With PBEsol + non-self-consistent spin-orbit coupling on rescaled r²SCAN geometries, we obtain for a freestanding 1.11 nm (0001) film of molybdenum monophosphide in P6̄m2, hexagonal (7 atomic planes, top and bottom surfaces terminated by molybdenum) a density of states at the Fermi level of 0.924 states/(eV atom).
Calculations on Sb1 Ta3 in Pm3̄n, cubic (crystal structure from r2SCAN) with r²SCAN + Boltzmann transport with a constant mean free path (remark: not checked against measurements) yield a transverse orbital magnetoresistance Δρ/ρ (averaged over three axes, with field times mean free path at 100 T nm) of 4.6 %, a transverse orbital magnetoresistance Δρ/ρ (averaged over three axes, with field times mean free path at 1000 T nm) of 100 %, a longitudinal orbital magnetoresistance Δρ/ρ (averaged over three axes, with field times mean free path at 100 T nm) of 1.4 % and a longitudinal orbital magnetoresistance Δρ/ρ (averaged over three axes, with field times mean free path at 1000 T nm) of 15 %.
Calculations on the reaction In-O + H2O → In-OH + H-O of one molecule with one In-O bond in amorphous InGaZnO4 (at one 2.09 Å bond picked as typical, with the attacked In bonded to 5 O, and the leaving O to 1 Ga, 1 Zn and 1 In at angles of 102° and 137° to the bond) with PBE0-D3(BJ) on r²SCAN+rVV10 geometries (remark: a learned potential made the glass; the attacked bond doesn't fully break; the search may have missed a lower form) yield a calculated gap of the cell at Γ (in the product) of 3.40 eV.
With hybrid DFT (HSE06), we obtain for a F-on-O substitution (FO) in theta-aluminum(III) oxide (charge 0, spin 1/2, on the O site with 3 Al at a mean 1.79 Å, about Cs symmetry, nucleus: Al with 1 F at 1.81 Å and 5 O at 1.82 to 2.00 Å, 3.51 Å from the atom with the most spin) (remark: this charge is never the stable one; the isotropic part lacks core polarization) a principal ²⁷Al hyperfine value (smallest in size) of 37.5 MHz, a principal ²⁷Al hyperfine value (middle in size) of 37.6 MHz and a principal ²⁷Al hyperfine value (largest in size) of 44.6 MHz.
With ωB97M-V/SMD//B3LYP-D4, we obtain for the aqueous cleavage of the Si-C bond of Si(OH)3-CH2Cl (a cluster model of a low-k film, as made or after a plasma) by HF2⁻ (3 additional explicit water molecules, 1 M etchant, associative mechanism) (remark: this method missed its lab check; the change with temperature is unreliable) a Gibbs energy barrier at 80 °C (largest rise from the reactants or any minimum reached first) of 139.2 kJ/mol and a log10 of the Eyring rate per bond in s⁻¹ (80 °C, 1 mol/L of etchant) of -7.7.
Calculations on the reaction SiF2N(CH3)2* → N(CH3)2* + SiF2* on Si-terminated TaSi2(10-12) with optB88-vdW//rev-vdW-DF2 (remark: the same calculation in rev-vdW-DF2 missed its lab check) yield an activation barrier from the adsorbed reactant of 0.77 eV.
With rev-vdW-DF2, we obtain for *CH₃C(C)O → *CH₂C(C)O + *H over Ru(101̄5) (remark: not checked against measurements) a reaction energy (each species adsorbed separately) of -0.35 eV.
With harmonic transition-state theory on RPBE//rev-vdW-DF2, we obtain for the reaction Ru(CH3C(CH)C(CH2)CH3)(CO)3* → Ru(CO)3* + CH3C(CH)C(CH2)CH3* on Ru/Si-terminated CsCl-type RuSi(110) (remark: the barrier may be too low, as DFT didn't follow the whole path) a log10 of the forward rate constant in s⁻¹ (200 °C) of 10.5, a log10 of the forward rate constant in s⁻¹ (300 °C) of 10.9, a log10 of the forward rate constant in s⁻¹ (400 °C) of 11.2 and a log10 of the backward rate constant in s⁻¹ (300 °C, per site at unit coverages) of 6.7.
With ωB97X-D3(BJ), we obtain for the SiHCl₃ + SiH₃N(CH₃)₂ → SiHCl₂N(CH₃)₂ + SiH₃Cl TS (ligand exchange, gas phase) (on the singlet potential energy surface) a magnitude of the imaginary frequency of 228 cm-1 and a total Hirshfeld charge on the first reactant's atoms of -0.14 e.
Calculations on a free-standing (100) film of 4 cation layers cut from non-polar orthorhombic (Pbcn) HfO2 (indexed on a 4.9 × 5.7 × 5.2 Å cell, bare) with r²SCAN+rVV10 (remark: not checked against measurements; the k-mesh can miss a band edge) yield an ionisation energy (mean of both faces) of 7.70 eV, an electron affinity (mean of both faces) of 3.24 eV and a calculated band gap (counting any surface states) of 4.46 eV.
With LAK on r²SCAN geometries, we obtain for a Ga atom (bonded to 4 O; 3.41 Å from the defect) at an O vacancy holding two H (charge 0; as two H on metals; the missing O was bonded to 2 Ga and 2 Zn; nearest metals Ga at 1.9 Å, Zn at 2.3 Å, Zn at 2.7 Å, Zn at 3.0 Å and Ga at 3.0 Å) in amorphous gallium-zinc oxide (1:1 Ga:Zn) (remark: such values missed their lab check; a learned potential made the glass) a quadrupole coupling C_Q of ⁷¹Ga of 19.3 MHz.
Calculations on polar orthorhombic (Pca21) ZrO2 with Ca on 3.12% of the cation sites and compensating vacancies on 1.56% of the O sites ((111) film at -2% biaxial strain, one quasi-random Zr31CaO63 cell, single domain, axis 1 the long one and 3 along the polarization as counted from fluorite) with DFT-PBEsol (remark: not checked against measurements) yield a piezoelectric constant e33 of -1.98 C/m², a piezoelectric constant e31 of -0.88 C/m², a piezoelectric constant e32 of -1.97 C/m², a piezoelectric constant e15 of -0.11 C/m² and a piezoelectric constant e24 of 0.76 C/m².